## FeTaTeSe2 (Pm)
r²SCAN results
remark: not the ground state
DOS within ~0.4 eV of E_F: 0.344 states/eV per atom
electron spin polarization in an energy window around E_F: -52.99 %
max. atomic spin moment m_s: 2.990 μ_B

## Mg2Y3In (P-3m1)
r²SCAN results
DOS within ~0.4 eV of E_F: 0.771 states/eV per atom

## Ir6Zn3Al2Ga (Immm), +2.4% [001]/[010] shear strain
r²SCAN results
DOS within ~0.4 eV of E_F: 0.265 states/eV per atom
ΔE vs. the undeformed cell: 3.251 meV/atom
shear component of the stress tensor: 3.196 GPa

## Zr4Ta4SiGe3 (Amm2)
HSE06 results
DOS within ~0.4 eV of E_F: 0.388 states/eV per atom

## rock-salt TaC (Fm-3m)
r²SCAN results
DOS within ~0.4 eV of E_F: 0.302 states/eV per atom

## InScCu2 (Immm)
MS-PBEl results
DOS within ~0.4 eV of E_F: 0.357 states/eV per atom

## La6Pb3O2 (I4/mmm), with the lattice vectors of La6Sn3O2
PBEsol results
DOS within ~0.4 eV of E_F: 0.576 states/eV per atom

## AgAu2Cu2 (C2/m)
r2SCAN+SOC results
DOS within ~0.4 eV of E_F: 0.274 states/eV per atom
E_mix (ref. Au3Cu2 and Ag3Cu2, both C2/m): -30.69 meV/atom

## La3SbBiAs (C2/c)
r²SCAN results
DOS within ~0.4 eV of E_F: 0.122 states/eV per atom

## TiNb5W2Al4 (I4mm), +3.6% [110]/[001] shear strain
PBEsol results
DOS within ~0.4 eV of E_F: 0.747 states/eV per atom
ΔE vs. the undeformed cell: 4.626 meV/atom
shear component of the stress tensor: 2.531 GPa

## Ta3AlB8 (P6/mmm)
MS-B86bl results
DOS within ~0.4 eV of E_F: 0.235 states/eV per atom

## Sc2RuIr (P4/mmm)
OFR2 results
DOS within ~0.4 eV of E_F: 0.516 states/eV per atom
E_mix (ref. ScIr and ScRu, both Pm-3m): -40.60 meV/atom

## Ca2Bi3 (C2/m)
PBEsol results
DOS within ~0.4 eV of E_F: 0.420 states/eV per atom

## HfMoSn2S8 (C2/m), under 1 GPa
r2SCAN+SOC results
DOS within ~0.4 eV of E_F: 0.432 states/eV per atom

## 4Hb-TaS2 (P63/mmc), -1.5% biaxial strain in the (11-20) plane
LDA results
DOS within ~0.4 eV of E_F: 0.520 states/eV per atom

## Ca3YAl8 (P3m1)
LDA (VWN) results
DOS within ~0.4 eV of E_F: 0.534 states/eV per atom